Computed values

| crystal | symmetry | theory | calculated minimum direct gap minus fundamental gap from G0W0, excluding exciton binding [eV] |
|---|---|---|---|
| C14H6N6Se | P1, no. 1 | G0W0 from r2SCAN | 0.11 |
| Ba2 O3 Pd1 | Immm, no. 71 | G0W0 from r2SCAN | 0.49 |
| Ag2TeO3 | P21/c | G0W0 from r2SCAN | 0.18 |
| InVO4 | Cmcm | G0W0 from r2SCAN | 0.00 |
| Ba2 Ni1 O4 Pd1 | P2_1/m, no. 11 | G0W0 from r2SCAN | 0.05 |
| Be1 Hg1 Se2 | I-42d, no. 122 | G0W0 from r2SCAN | 0.00 |
| Al2 Be1 In1 N5 Si1 | P2_1, no. 4 | G0W0 from r2SCAN | 0.06 |